With DFT (PBE), we obtain for YNi12 (I4/mmm) a mass density of 8.31 g/cm3, an energy relative to competing phases of 36 meV per atom, a cohesive energy of 4.83 eV/atom and a total DOS at the Fermi energy of 1.64 per eV per atom.
Calculations on beryllium ferrite (Fd-3m) with DFT (r2SCAN) yield a mass density of 4.73 g/cm3, an energy relative to competing phases of 190 meV per atom and a cohesive energy of 5.37 eV/atom.